{"formula": "ReSi17N24", "sg": "Pm", "xc": "r²SCAN", "shear modulus [GPa]": 118, "Young's modulus [GPa]": 305}